Simulation summary

According to r2SCAN, SrFe2Ga9 [P6/mmm, #191] has a maximum local spin magnetic moment μ_spin within a sphere of 1.27 μ_B.